Computed values

Compound	System	Theory	Net spin on the atom (in its Voronoi cell) [electrons]	Net s spin on the atom (in its PAW sphere) [electrons]	Net p spin on the atom (in its PAW sphere) [electrons]	Net d spin on the atom (in its PAW sphere) [electrons]
Si	Ir substitutional, charge 0, spin 1/2, about C3v symmetry, nucleus: Si with 4 Si at 2.35 to 2.36 Å, 3.95 Å from the atom with the most spin, mean of 3 alike	HSE06	0.045	0.005	0.016	0.001